Calculated properties

monoclinic Y3Si3O10F (P2_1/c, monoclinic) / DFT-r2SCAN / distance to the next valence band 0.00 eV